| crystal | space group | method | result |
|---|---|---|---|
| AgSe3U | R-3 | r²SCAN+rVV10 | mean electron effective mass 8.40 electron masses |
| C9H13CuIN9S3 | P-1 | r²SCAN+rVV10 shifted to the HSE06 gap | calculated onset above band gap 0.00 eV; onset of direct absorption at 10 per μm 3.51 eV; direct absorption at 589 nm 0.00 per μm; efficiency of an ideal solar cell 0.5 μm thick by direct absorption 8.4 % |
| ClNSr2 | R-3m | r²SCAN | electron mass (in the ab plane) 0.56 m_e; electron mass (along c) 0.55 m_e |
| AgInMgSe3 | Cm | r²SCAN+rVV10 | electron density of states mass 0.14 m_e; effective density of conduction states at 300 K 1.3e+18 per cm³; distance to the next conduction band 2.25 eV; hole mass 0.78 m_e; hole density of states mass 2.1 m_e; effective density of valence states at 300 K 7.4e+19 per cm³ |